According to BLYP, Au2PdIn (I-4m2) (remark: doubtful) has a mean Fermi speed of 8.835 10⁵ m/s.
At the PBEsol+D3(BJ) level, ordered In0.5Ga0.5As0.25P0.5Sb0.25 (P2) (at 2 GPa) shows a theoretical energy band gap of 0.00 eV.
At the B3LYP level, MgPb2Se3 (P-3m1) (+2.4% biaxial strain in the (0001) plane) shows a theoretical lowest direct bandgap of 1.436 eV.
At the DFT-PBEsol level, CuAgB2S2Se2 (C2) (-0.8% biaxial strain in the (010) plane) (remark: without LO-TO splitting) shows a top zone-centre optical mode of 643 cm^-1.
According to DFT (LDA), Ru4CoAl5 (P4/mmm) has a mean atomic volume of 12.6 Å^3/atom.
At the DFT-HSE06 level, Rh2Ni3 (Immm) (-1.5% biaxial strain in the (100) plane) shows a density of states within about 0.2 eV of the Fermi energy of 0.381 states/eV per atom, a spin polarization near EF of -44.49 %, a maximum atom-resolved spin moment of 1.119 μ_B, a strain energy per atom of -8.313 meV per atom and a ⟨σ∥⟩ (tension positive) of -5.364 GPa.
At the r2SCAN+D3(BJ)-ATM level, ordered BaS0.25Se0.75 (Pmmm) shows a ΔEf of -2.43 eV atom⁻¹.
At the DFT-HSE06 level, SrYScTe4 (P2/m) (+2.4% biaxial strain in the (001) plane, other dimensions held) shows a lowest optical-branch frequency at the BZ center (negative for an imaginary mode) of 48.25 cm^-1.
At the DFT (LDA) level, ordered InSb0.5As0.5 (P-4m2) shows a mean atomic volume of 30.5 Å^3/atom.
At the DFT-PBEsol level, Sc3Ni2Zn (P4/mmm) (+2.4% biaxial strain in the (100) plane) shows a theoretical energy band gap of 0.00 eV.
According to PET-MAD-S 1.6 (machine-learned potential), Mg3Cu2In (P4/mmm) (remark: without LO-TO splitting) has a top zone-centre optical mode of 281 cm^-1.
At the GW (G0W0@r2SCAN) level, cadmium gallium selenide (P-42m) (on the lattice of ZnGa2Se4) shows a theoretical lowest direct bandgap of 2.504 eV. Experimentally, unstrained CdGa2Se4 (thiogallate, I-4) has a smallest direct gap of 2.32 eV (300 K, allowed transition, optical).
According to PET-MAD-S 1.6+D3(BJ) (machine-learned potential), ordered Sc0.25In0.5Al0.25N (R3m) (-1% biaxial strain in the (0001) plane) has a mean atomic volume of 10.9 Å^3/atom.
At the PET-OMat-S (machine-learned potential) level, CdHg2Se2Te (Imm2) shows a ΔEf of -0.30 eV atom⁻¹.
At the DFT-HSE06 level, RbVF6 (R-3m) shows a theoretical lowest direct bandgap of 5.160 eV and a directionally averaged hole effective mass (harmonic mean) of 4.727 m_0.
According to MACE-MPA-0 (machine-learned potential), Ga4Al3P4As3 (R3m) has an elastic constant C44 of 35.06 GPa, a Voigt-Reuss-Hill Poisson ratio ν_VRH of 0.292, a HV (empirical estimate) of 5.982 GPa, a polycrystalline longitudinal sound velocity of 5.944 km/s, a polycrystalline shear wave velocity of 3.219 km/s and an elastic Debye temperature θD of 381.8 K.